crystal & case & theory & remark & result \\
\hline
amorphous SiO2 with one OH group to six Si (modelled as Si36O75H6) & one Ne atom, at one cell's bottleneck, in a ring of 7 Si and 7 O atoms, centred 2.1 Å from the nearest atom of the undisturbed glass, closest contact Ne to O 2.34 Å & r2SCAN on r2SCAN+rVV10 geometries & not checked against measurements; the glass is a bond-switching model & permeation barrier (highest point on the lowest-barrier path through the glass, relative to the free gas) 0.52 eV; percolation barrier for diffusion through the glass, measured from the deepest site 0.59 eV \\
Si₂₈B₆P₄O₇₅ model of BPSG with three B and two P for every 14 Si & one Ne atom, at one cell's bottleneck, in a ring of 5 Si, 3 B, 1 P and 9 O atoms, centred 1.92 Å from the nearest atom of the undisturbed glass, closest contact Ne to B 2.30 Å & PBE0-D3(BJ) on r2SCAN+rVV10 geometries & not checked against measurements; the glass is a bond-switching model; the top is approximate, as no saddle converged & permeation barrier (highest point on the lowest-barrier path through the glass, relative to the free gas) 0.71 eV; percolation barrier for diffusion through the glass, measured from the deepest site 0.81 eV \\
amorphous SiOCN containing 11 atomic percent hydrogen (modeled as Si₄₀O₄₀N₁₈C₁₀H₁₄) & one triplet O2 molecule, site: one cell's bottleneck, ring: 7 Si, 2 N, 5 O, center to nearest atom of undisturbed glass: 1.73 Å, shortest contact: O–O 2.37 Å & rev-vdW-DF2 on r2SCAN+rVV10 geometries & not checked against measurements; the glass is a bond-switching model; the search can miss sites where the gas takes an electron or reacts & permeation barrier (highest point on the lowest-barrier path through the glass, relative to the free gas) 1.73 eV; percolation barrier for diffusion through the glass, measured from the deepest site 2.00 eV \\
Si₄O₅N₂ glass & one He atom, at one cell's limiting aperture, a ring window of 6 Si, 1 N and 5 O atoms, centered 2.13 Å from the closest atom of the undeformed glass, nearest contact He–O 2.27 Å & r2SCAN+rVV10 & not checked against measurements; a learned potential made the glass & permeation barrier (highest point on the lowest-barrier path through the glass, relative to the free gas) 0.37 eV; percolation barrier for diffusion through the glass, measured from the deepest site 0.41 eV; ZPE-corrected minus uncorrected permeation barrier 0.05 eV \\
fluorosilicate glass (SiOF) with 7% F (modelled as Si36F8O68) & one Kr atom, at one cell's bottleneck, in a ring of 11 Si and 11 O atoms, centred 1.65 Å from the nearest atom of the undisturbed glass, closest contact Kr to F 2.71 Å & r2SCAN+rVV10 & not checked against measurements; the glass is a bond-switching model & permeation barrier (highest point on the lowest-barrier path through the glass, relative to the free gas) 1.34 eV; percolation barrier for diffusion through the glass, measured from the deepest site 1.62 eV; ZPE-corrected minus uncorrected permeation barrier 0.02 eV \\
a-SiCN:H (21 at.% H, Si₄₆N₃₂C₂₆H₂₈) & one H2 molecule, one simulation cell's bottleneck, Si9C4N5 ring, centered 1.55 Å from the closest atom of the pristine glass, closest contact H···H = 1.71 Å & rev-vdW-DF2 on r2SCAN+rVV10 geometries & not checked against measurements; the glass is a bond-switching model; for the intact gas, which may also react with the glass & permeation barrier (highest point on the lowest-barrier path through the glass, relative to the free gas) 0.93 eV; percolation barrier for diffusion through the glass, measured from the deepest site 1.04 eV \\
a-SiCN:H (39 at.% H, Si₃₆N₂₂C₂₈H₅₄) & one HF molecule, one amorphous cell, at the diffusion path's bottleneck, nearest atom 1.91 Å from its center in the gas-free matrix, minimum penetrant–matrix distance H–H 1.88 Å & PBE0-D3(BJ) on r2SCAN+rVV10 geometries & not checked against measurements; the glass is a bond-switching model; for the intact gas, which may also react with the glass & permeation barrier (highest point on the lowest-barrier path through the glass, relative to the free gas) -0.10 eV; percolation barrier for diffusion through the glass, measured from the deepest site 0.63 eV \\
organosilicate glass (SiCOH) with CH3/Si = 1 (Si₂₂C₂₂O₃₃H₆₆ model) & one CO2 molecule, bottleneck geometry for a single cell: centre to nearest atom of the empty glass 1.13 Å, shortest guest–glass separation O···H 2.30 Å & PBE0-D3(BJ) on r2SCAN+rVV10 geometries & not checked against measurements; the glass is a bond-switching model & permeation barrier (highest point on the lowest-barrier path through the glass, relative to the free gas) 0.51 eV; percolation barrier for diffusion through the glass, measured from the deepest site 0.78 eV \\
porous organosilicate glass (SiCOH) with a CH3:Si ratio of 2:3 (Si₂₇C₁₈O₄₅H₅₄ model) & one triplet O2 molecule & r2SCAN+rVV10 & not checked against measurements; the glass is a bond-switching model; the search can miss sites where the gas takes an electron or reacts; in some cells the top is approximate, as no saddle converged, or a lower path may be missing & median permeation barrier over 5 cells (highest point on the lowest-barrier path through the glass, relative to the free gas) -0.12 eV; permeation barrier height ΔE‡ + ΔZPE (highest point of the easiest path through the glass minus the free gas, median of 5 cells) -0.12 eV; median diffusion barrier over 5 cells (highest point on the lowest-barrier path through the glass, relative to the lowest-energy site) 0.08 eV; median ZPE-corrected diffusion barrier over 5 cells, from the most stable site to the highest point of the easiest path through the amorphous network 0.07 eV \\
amorphous SiBCN with 8% H (modelled as Si28B24N54C8H10) & one N2 molecule, at one cell's bottleneck, in a ring of 5 Si, 2 B and 7 N atoms, centred 1.59 Å from the nearest atom of the undisturbed glass, closest contact N to H 1.93 Å & r2SCAN on r2SCAN+rVV10 geometries & not checked against measurements; the glass is a bond-switching model; for the intact gas, which may also react with the glass & permeation barrier (highest point on the lowest-barrier path through the glass, relative to the free gas) 1.57 eV; percolation barrier for diffusion through the glass, measured from the deepest site 1.69 eV \\
a-SiO₂ (normal density, bond-switching model) & one CH4 molecule, at the bottleneck of one simulation cell, within a ring of 10 Si and 10 O, centered 2.54 Å from the nearest atom of the unperturbed glass, shortest contact H···O 2.16 Å & rev-vdW-DF2 on r2SCAN+rVV10 geometries & not checked against measurements; the glass is a bond-switching model & permeation barrier (highest point on the lowest-barrier path through the glass, relative to the free gas) 0.62 eV; percolation barrier for diffusion through the glass, measured from the deepest site 0.88 eV \\
a-SiN:H with 20 at.% H (Si₄₄N₆₂H₂₆ model) & one H2O molecule, one amorphous cell, at the diffusion path's bottleneck, nearest atom 0.76 Å from its center in the gas-free matrix, minimum penetrant–matrix distance H–H 1.76 Å & PBE0-D3(BJ) on r2SCAN+rVV10 geometries & not checked against measurements; the glass is a bond-switching model; for the intact gas, which may also react with the glass; the gas reacts beyond the saddle & permeation barrier (highest point on the lowest-barrier path through the glass, relative to the free gas) 2.57 eV; percolation barrier for diffusion through the glass, measured from the deepest site 3.43 eV \\